Relaxed structures from a DFT study of the reaction SiH2SiH2* → 2 SiH2* on Si-terminated Mo3Si(110) precovered with 4.4 Cl per nm²

They can include metastable forms and reference structures, such as a clean host or a free molecule. Learned potentials proposed many of the starting structures, and made any amorphous part.

A slab (Cl6Mo48Si24), relaxed in rev-vdW-DF2 with the first 32 atoms held:
78
Lattice="11.9807 0 0 -3.9936 11.2955 0 0 0 22.5" pbc="T T F"
Si 5.99 0 6
Si 9.984 1.412 6
Si 1.997 2.824 6
Si 5.99 4.236 6
Si -1.997 5.648 6
Si 1.997 7.06 6
Si 5.99 8.472 6
Si -1.997 9.884 6
Mo 0.499 0.706 6.865
Mo 3.494 0.706 6.865
Mo -0.499 3.53 6.865
Mo 8.486 3.53 6.865
Mo 4.493 6.354 6.865
Mo 7.488 6.354 6.865
Mo 0.499 9.178 6.865
Mo 3.494 9.178 6.865
Mo 7.987 0.706 7.729
Mo 5.99 2.118 7.729
Mo 3.994 3.53 7.729
Mo 1.997 4.942 7.729
Mo 0 6.354 7.729
Mo -1.997 7.766 7.729
Mo 7.987 9.178 7.729
Mo 5.99 10.589 7.729
Mo 1.498 2.118 8.594
Mo 10.483 2.118 8.594
Mo 6.489 4.942 8.594
Mo 9.485 4.942 8.594
Mo 2.496 7.766 8.594
Mo 5.491 7.766 8.594
Mo -1.498 10.589 8.594
Mo 1.498 10.589 8.594
Si -0.004 0.014 9.432
Si 7.981 2.827 9.444
Si 4.003 5.649 9.442
Si 7.984 7.049 9.429
Si -0.002 8.476 9.422
Si 3.99 9.885 9.437
Si 3.995 1.409 9.453
Si 0.013 4.237 9.452
Mo 9.419 0.628 10.335
Mo 5.455 3.445 10.338
Mo 2.537 3.607 10.327
Mo 1.472 6.267 10.33
Mo -1.438 6.428 10.309
Mo -2.566 9.093 10.307
Mo 6.535 9.274 10.316
Mo 6.535 0.796 10.355
Mo 1.971 0.68 11.126
Mo 9.991 3.538 11.092
Mo 6.017 6.386 11.116
Mo 1.987 9.158 11.106
Mo -0.019 10.569 11.147
Mo -0.011 2.107 11.172
Mo 8.005 4.963 11.171
Mo 3.993 7.778 11.152
Mo -0.437 7.855 12.016
Mo 4.406 1.943 12.107
Mo 7.58 2.33 12.121
Mo 0.444 4.807 12.121
Mo 3.582 5.118 12.06
Mo 8.456 7.706 12.117
Mo 4.414 10.432 12.092
Mo 7.518 10.656 12.124
Si 5.952 0.021 12.701
Si 9.984 1.372 12.705
Si 2.005 2.876 12.707
Si 5.971 4.217 12.715
Si -1.961 5.707 12.716
Si 6.05 8.524 12.697
Si -2.056 9.813 12.679
Si 1.993 7.033 12.795
Cl 3.18 2.076 14.429
Cl 8.785 2.193 14.415
Cl 4.782 5.042 14.415
Cl 3.185 10.615 14.402
Cl -0.8 4.93 14.46
Cl 1.825 7.448 14.868
